DFT results

| Compound | Symmetry | Case | Method | Remark | Result | lab value |
|---|---|---|---|---|---|---|
| tetragonal SnHg2SiAs4 | I-42m | - | PET-OMat-S (machine-learned potential) | - | c44 31.49 GPa; Poisson's ratio from the Hill-averaged bulk and shear moduli 0.326; longitudinal acoustic velocity (polycrystalline average) 3.548 km s⁻¹; shear sound speed (polycrystalline) 1.801 km s⁻¹; Debye temperature from elastic constants 199.1 K | - |
| rhombohedral Bi4Rh3CoS4 | R3 | - | PET-OMat-S (machine-learned potential) | - | c44 62.14 GPa; Poisson's ratio from the Hill-averaged bulk and shear moduli 0.278; longitudinal acoustic velocity (polycrystalline average) 4.386 km s⁻¹; shear sound speed (polycrystalline) 2.434 km s⁻¹; Debye temperature from elastic constants 300.2 K | - |
| rhombohedral In6BSb7 | R3 | - | SevenNet-0+D3(BJ) (machine-learned potential) | - | c44 9.08 GPa; Poisson's ratio from the Hill-averaged bulk and shear moduli 0.388; empirical-model Hv 1.516 GPa; longitudinal acoustic velocity (polycrystalline average) 3.072 km s⁻¹; shear sound speed (polycrystalline) 1.315 km s⁻¹; Debye temperature from elastic constants 139.8 K | - |
| tetragonal Re4W2Ti | I4mm | - | PET-MAD-S 1.6 (machine-learned potential) | - | c44 114.1 GPa; Poisson's ratio from the Hill-averaged bulk and shear moduli 0.326; longitudinal acoustic velocity (polycrystalline average) 4.426 km s⁻¹; shear sound speed (polycrystalline) 2.248 km s⁻¹; Debye temperature from elastic constants 302.8 K | - |
| tetragonal Pd2Co2Ir | P4/n | - | MACE-MPA-0 (machine-learned potential) | - | c44 114.9 GPa; Poisson's ratio from the Hill-averaged bulk and shear moduli 0.309; longitudinal acoustic velocity (polycrystalline average) 4.978 km s⁻¹; shear sound speed (polycrystalline) 2.618 km s⁻¹; Debye temperature from elastic constants 365.7 K | - |
| tetragonal Pb2Tl2KCs | P4mm | - | PET-MAD-S 1.6 (machine-learned potential) | - | c44 5.70 GPa; Poisson's ratio from the Hill-averaged bulk and shear moduli 0.267; longitudinal acoustic velocity (polycrystalline average) 1.834 km s⁻¹; shear sound speed (polycrystalline) 1.034 km s⁻¹; Debye temperature from elastic constants 100.3 K | - |
| tetragonal MgBaTe2 | P4/mmm | - | PBEsol | - | c44 10.76 GPa; Poisson's ratio from the Hill-averaged bulk and shear moduli 0.284; longitudinal acoustic velocity (polycrystalline average) 3.525 km s⁻¹; shear sound speed (polycrystalline) 1.936 km s⁻¹; Debye temperature from elastic constants 195.8 K | - |
| Cs2ReF6 | P-3m1 | - | PBEsol | - | c44 10.80 GPa; maximum local spin moment 2.326 μ_B; Poisson's ratio from the Hill-averaged bulk and shear moduli 0.299; longitudinal acoustic velocity (polycrystalline average) 2.627 km s⁻¹; shear sound speed (polycrystalline) 1.407 km s⁻¹; Debye temperature from elastic constants 176.6 K | - |
| tetragonal TlCuO2 | P-4m2 | - | MACE-MPA-0 (machine-learned potential) | - | c44 25.22 GPa; Poisson's ratio from the Hill-averaged bulk and shear moduli 0.399 | - |
| α-cristobalite GeO2 | P41212 | - | PET-OMat-S (machine-learned potential) | - | c44 42.73 GPa; Poisson's ratio from the Hill-averaged bulk and shear moduli 0.055; longitudinal acoustic velocity (polycrystalline average) 3.706 km s⁻¹; shear sound speed (polycrystalline) 2.544 km s⁻¹; Debye temperature from elastic constants 329.1 K | GeO2 (amorphous): Poisson's ratio 0.214 (glass); GeO2 (rutile, P42/mnm): longitudinal speed of sound 8.56 km/s (298 K), transverse speed of sound 4.9 km/s (298 K); GeO2 (tetragonal, P42/mnm): Debye temperature 870 K |
| hexagonal In5C3N | P63mc | - | r2SCAN | - | c44 53.02 GPa; Poisson's ratio from the Hill-averaged bulk and shear moduli 0.289; longitudinal acoustic velocity (polycrystalline average) 5.199 km s⁻¹; shear sound speed (polycrystalline) 2.831 km s⁻¹; Debye temperature from elastic constants 367.4 K | - |
| D019 GaMn3 | - | - | MACE-MPA-0 (machine-learned potential) | - | c44 49.61 GPa; Poisson's ratio from the Hill-averaged bulk and shear moduli 0.209; longitudinal acoustic velocity (polycrystalline average) 4.575 km s⁻¹; shear sound speed (polycrystalline) 2.774 km s⁻¹; Debye temperature from elastic constants 393.6 K | - |
| rhombohedral FeMnLu3Sb3O14 | R-3m | - | PET-OMat-S (machine-learned potential) | not the ground state | c44 99.12 GPa; Poisson's ratio from the Hill-averaged bulk and shear moduli 0.266; longitudinal acoustic velocity (polycrystalline average) 6.117 km s⁻¹; shear sound speed (polycrystalline) 3.455 km s⁻¹; Debye temperature from elastic constants 495.0 K | - |
| rhombohedral CsLi2AsI6 | R-3 | - | MACE-MPA-0 (machine-learned potential) | - | c44 1.87 GPa; Poisson's ratio from the Hill-averaged bulk and shear moduli 0.295; longitudinal acoustic velocity (polycrystalline average) 1.882 km s⁻¹; shear sound speed (polycrystalline) 1.015 km s⁻¹; Debye temperature from elastic constants 95.34 K | - |
| tetragonal Sn4CdZnSr4O2S12 | P-4 | same cell size and shape as Sr4ZnCdGe4O2S12 | MACE-MPA-0 (machine-learned potential) | - | c44 20.13 GPa; Poisson's ratio from the Hill-averaged bulk and shear moduli 0.309; longitudinal acoustic velocity (polycrystalline average) 4.507 km s⁻¹; shear sound speed (polycrystalline) 2.370 km s⁻¹; Debye temperature from elastic constants 271.8 K | - |
| tetragonal GaZn2LiO4 | I-42m | - | MACE-MPA-0 (machine-learned potential) | - | c44 77.35 GPa; Poisson's ratio from the Hill-averaged bulk and shear moduli 0.311; longitudinal acoustic velocity (polycrystalline average) 6.027 km s⁻¹; shear sound speed (polycrystalline) 3.157 km s⁻¹; Debye temperature from elastic constants 461.2 K | - |